crystal  symmetry  case  functional  result
AlIn₈As₉  Cm, no. 8  intermediate pair configuration  HSE06  calculated widest gap near the Fermi level 0.661 eV; calculated gap between filled and empty levels 0.661 eV; interaction energy of the pair (negative for attraction) -0.052 eV
Pd₄Cu₃In₂  C2/m, no. 12  (010) face, 8.1 Å thick film  HISS  calculated band gap 0.00 eV
ScZrCoGe2  C2/m  neutral Zr interstitial, 30-atom cell  r²SCAN  largest shift of a host atom 0.591 Å
MgAs₂O₆  P3̄1m, no. 162  -  PBEsol+D3(BJ)  electron effective mass 0.37 electron masses